Rb$_{2}$MnSnS$_{4}$ [I-42m] | DFT (PBEsol) | E$_{f}$ -0.8 eV atom⁻¹
SrCaY2Au4Zn4 [C2/m], -1.2% biaxial strain in the (001) plane | DFT (r2SCAN) | volume per atom 22 Å3/atom
LaAuO$_{2}$ [R-3m], under biaxial strain of +1.5% in the (0001) plane | MACE-MPA-0 (machine-learned potential) | frequency of the lowest Γ-point optical mode (negative values denote imaginary frequencies) 74.88 cm^-1
Mn$_{2}$CoSn [F-43m] | optB88-vdW (remark: doubtful: the run may have ended in a false, metastable or unconverged electronic or spin state) | spin polarization ratio near the Fermi energy -60.11 % | largest single-site spin moment (m$_{max}$) 3.296 μB
PdRh3 [P-6m2] | DFT (r2SCAN) | E$_{f}$ 0.1 eV atom⁻¹
Ag2CuAsTe4 [I-4], +1% biaxial strain in the (110) plane | hybrid DFT (HSE06) | strain energy per atom 1.324 meV per atom | half-trace of the in-plane stress tensor (compression negative) 0.709 GPa
MnNi$_{4}$Ga$_{3}$ [R-3m] | DFT (PBEsol) | magnetic moment per atom 0.5 μB/atom
LiTlS [P3m1], [0001], [1-100] shear strain component = +3.38% | r²SCAN+D4 | static k value 14
Na2TlBiBr6 [R3] | vdW-DF-C09 (remark: doubtful: it includes the strain energy of another functional's geometry) | E$_{f}$ -1.4 eV atom⁻¹
Ga$_{2}$AlSbAs$_{2}$ [Cm] | DFT (r2SCAN) | E$_{f}$ -0.4 eV atom⁻¹
K$_{3}$Au$_{3}$P$_{2}$ [R-3m] | DFT (PBEsol) (remark: doubtful) | mean clamped-ion dielectric constant 9.111 | orientationally averaged refractive index in the long-wavelength limit 3.018
BaRh$_{6}$Si$_{4}$ [P-6m2] | hybrid DFT (HSE06) | calculated bandgap energy 0.0 eV
ε-Cu$_{3}$Sn [Pmmn] | DFT (r2SCAN) (remark: doubtful: two programs disagree under PBEsol) | longest Cu bond length in the first coordination shell 2.961 Å
V$_{3}$Zn [P4/mmm] | AM05 | volume per atom 13 Å3/atom
TaNb$_{3}$CN$_{3}$ [P3m1] | DFT (r2SCAN) | density of states within about 0.2 eV of the Fermi energy 0.303 states/eV per atom
MAX-phase V$_{2}$GaC | PBEsol+DMFT | max. long-lived d moment (PM state) 0.119 μB | max. d-shell μ$_{inst}$ 1.794 μB | quasiparticle mass renormalisation 1.213